YFrO₂ [#194], (11-20) slab, thickness t = 7.1 Å by r2SCAN+D3(BJ) → electron affinity χ 0.81 eV
TlMnVCl6 [P312], (11-20) surface, 6.3 Å film by r²SCAN → electron affinity χ 5.15 eV
strontium metasilicate [#33], (0 1 0) slab, thickness t = 11.3 Å by HSE06 → electron affinity χ 1.20 eV
hafnium molybdate, neutral vacancy on the molybdenum sublattice (V_Mo) in a sheet, 33-atom supercell by r²SCAN (remark: doubtful) → electron affinity χ 7.08 eV
NiO2 [P63mc], sheet, 2 layers by HSE06+D3 → electron affinity χ 6.80 eV
Cd₂Pb₄S₃Se₃ [#12], (0 1 0) slab, thickness t = 18.5 Å by LDA → electron affinity χ 4.24 eV
LaCsTe₂ [#160], (11-20) slab, thickness t = 4.7 Å by PBEsol+D3(BJ) → electron affinity χ 2.39 eV
Sn2PtSe6 [P-31m], sheet, 4 layers by r2SCAN+rVV10+SOC → electron affinity χ 4.77 eV
AuCsClF₂ [#12], (0 1 0) slab, thickness t = 9.8 Å by r²SCAN → electron affinity χ 5.04 eV
AgBS₂, thin (001)-oriented layer, around 9 Å in thickness, indices relative to the ordered structure's axes by HSE06 → electron affinity χ 3.85 eV
copper sulfate, nanosheet by HSEsol → electron affinity χ 5.71 eV
SrTcO3 [C2/m], (001) surface, 8.2 Å film by r²SCAN → electron affinity χ 3.81 eV
CoMn₂O₆, neutral cobalt on the manganese site (Co_Mn) in a sheet, 27-atom supercell by HISS (remark: not the ground state) → electron affinity χ 6.53 eV
Cd₃SSe₂ [#186], (10-10) slab, thickness t = 11.0 Å by HSE06 → electron affinity χ 4.20 eV
ScCsS₂ [#160], (11-20) slab, thickness t = 5.7 Å by HSE06 → electron affinity χ 1.68 eV
Pb2CdI6 [P-31m], sheet, 2 layers by r2SCAN+rVV10 → electron affinity χ 3.71 eV
CuPbAsO4 [P-1], (010) surface, 11.4 Å film by HISS+SOC → electron affinity χ 3.26 eV
Al₂Ga₂P₃As [#156], (11-20) slab, thickness t = 7.8 Å by PBEsol → electron affinity χ 3.90 eV
BaZnSe2 [P42/m], (101) surface, 8.5 Å film by HSE03+SOC → electron affinity χ 2.96 eV
ScGeBiTe₄ [#160], nanosheet, number of layers: 1 by r2SCAN+rVV10 (remark: doubtful) → electron affinity χ 4.97 eV
aluminum selenide [#44], (1 1 0) slab, thickness t = 18.1 Å by PBEsol → electron affinity χ 4.33 eV
CuBa₂LiP₂ [#187], (11-20) slab, thickness t = 4.3 Å by HISS → electron affinity χ 1.43 eV
baddeleyite-type titanium dioxide [#14], (0 1 0) slab, thickness t = 9.7 Å by HSE06 → electron affinity χ 1.74 eV [observed: TiO2 (rutile, P42/mnm): electron affinity 3.9 eV (approximate)]
PtOF₂ [#29], nanosheet, number of layers: 1 by r2SCAN+D3(BJ) → electron affinity χ 8.23 eV